Calculated properties

## NH3/InP(110), clean surface, coverage 0.68 per nm², intact
r2SCAN+rVV10 results
remark: this method missed its lab check
E_ad (negative values indicate attraction to the surface): -1.27 eV

## AlMeCl2 adsorbed on hydroxylated monoclinic ZrO2(-111), with 4.5 bridging OH per nm², coverage 0.75 per nm², intact
ωB97M-V//r2SCAN+rVV10 results
remark: not checked against measurements; counts from the monomer, though the vapour can be largely dimers; a bond of the surface opens
E_ad (negative values indicate attraction to the surface): -3.42 eV

## MeNH2 adsorbed on hydroxylated α-Al2O3(0001), with 15.3 bridging OH per nm², coverage 0.73 per nm², intact
ωB97M-V//r2SCAN+rVV10 results
remark: not checked against measurements
E_ad (negative values indicate attraction to the surface): -0.56 eV

## Cr(CO)6 adsorbed on α-quartz SiO2(0001) with 9.7 geminal silanols per nm², coverage 0.70 per nm², intact
RPBE-D3//r2SCAN+rVV10 results
remark: the same calculation in r2SCAN+rVV10 missed its lab check
E_ad (negative values indicate attraction to the surface): -0.46 eV